Simulation summary

wurtzite ZnSe [P63mc] | DFT (PBEsol) | lattice constant a: 3.975 Å | lattice constant c: 6.532 Å | density: 5.363 g/cm³ | mean distance to the nearest neighbour: 2.438 Å | shortest distance from Zn to another atom: 2.438 Å [observed: a = 3.996 Å (wurtzite, 298 K), density 5.26 g/cm³ (wurtzite, 300 K)]
ordered AlAs0.5Sb0.5 [No. 122] | hybrid DFT (HSE06) | lattice constant a: 5.928 Å | lattice constant c: 11.81 Å | density: 4.010 g/cm³ | mean distance to the nearest neighbour: 2.523 Å | mean distance from Al to its 4 nearest neighbours: 2.567 Å
GaZnScCa [No. 216] | DFT (r2SCAN) | lattice constant a: 6.957 Å | density: 4.343 g/cm³ | mean distance to the nearest neighbour: 3.012 Å
Si [No. 12], +2% [100] uniaxial strain | DFT (r2SCAN) | lattice constant a: 14.11 Å | lattice constant b: 3.836 Å | lattice constant c: 6.301 Å | density: 2.205 g/cm³ | mean distance to the nearest neighbour: 2.341 Å | shortest distance from Si to its first shell of neighbours: 2.312 Å [observed: unstrained Si (diamond, Fd-3m): density 2328 kg/m³ (298 K)]